First-principles data

With LDA, we obtain for WTa3As4 in P-1 (remark: doubtful: it includes the strain energy of another functional's geometry) a heat of formation of -0.37 eV atom⁻¹.
Calculations on Al3Mn3SiGe2 in Amm2 with PBEsol yield a heat of formation of -0.32 eV atom⁻¹.
With r2SCAN, we obtain for In3GaAs2Sb2 in Pmm2 a heat of formation of -0.29 eV atom⁻¹.
Calculations on Hf2PtS4Se2 in Cm with rev-vdW-DF2 yield a heat of formation of -1.16 eV atom⁻¹.
With LDA, we obtain for CuPd2Al in P4/mmm a heat of formation of -0.65 eV atom⁻¹.
With mBEEF, we obtain for ordered AlP0.5As0.5 in R3m a heat of formation of -0.71 eV atom⁻¹.
Calculations on Ba3InO in Pm-3m with LDA yield a heat of formation of -1.37 eV atom⁻¹.
Calculations on Ga2MgSrBaP4 in Cm with PBEsol yield a heat of formation of -0.74 eV atom⁻¹.